Simulation summary

Si-N bond breaking by H2O (H3PO4-assisted, aqueous, Si3N4 cluster model Si(NH2)F2-N(SiH3)2), associative pathway, 3 additional explicit waters, etchant concentration 1 mol/L
functional: ωB97M-V/SMD//B3LYP-D4
remark: this method missed its lab check; in ωB97M-V/SMD it lies below a neighboring minimum, so is no barrier from that side
free energy of the Si–O bond-forming transition state TS1 relative to the isolated reactants at 25 °C: 32.6 kJ mol⁻¹
Gibbs free energy change from the isolated reactants to the second transition state (hydrogen transfer) at 25 °C: 10.8 kJ mol⁻¹

zinc-blende boron nitride, Cl-on-N substitution (Cl(N)), q = +1, 1 unpaired spin, defect density 1e20 cm⁻³, without phonon-carrier scattering
functional: PBEsol (partly with r2SCAN force constants) + T-matrix and Boltzmann transport
remark: the same calculation in r2SCAN missed its lab check on dopants that give free carriers; the defect's scattering is probably a little low; leaves out scattering by the defect's spin or reorientation; rough, as a distortion around the defect is nearly unstable; rough, as it relaxed to another structure than r2SCAN's; that move may be an artifact of one k-point
κ_L (300 K, defect IFC perturbation only): 416 W m⁻¹ K⁻¹

α-cristobalite SiO2(101) with a single-silanol density of 4.9 × 10^14 cm⁻², etch step (*NH)2(*O)SiF + HF(g) + H2O(g) → (*NH)(*O)SiF2···*NH2 + H2O(g) (HF adding across the Si-N back bond, with H2O as the proton's relay; NH in place of two of the site's O neighbours), surface area of 1.63 nm² per cell
functional: r2SCAN+rVV10
length of the newly formed Si-F bond in the product: 1.67 angstrom
length of the newly formed N-H bond in the product: 1.02 angstrom

O at an interstitial site in amorphous In-Ga-Zn oxide (In:Ga:Zn = 2:3:1 at. ratio), site whose relaxed geometry at charge 0 is a peroxide anion, cation neighbors In at 2.10 and 2.13 Å for one O, Ga at 1.91 Å and In at 2.33 Å for its partner
functional: HSE06 (relaxed in HSE06)
remark: a learned potential made the glass; not checked against measurements, and a related check on crystals missed; one site in one model
trap level E_t − E_v (0/2−): 1.74 eV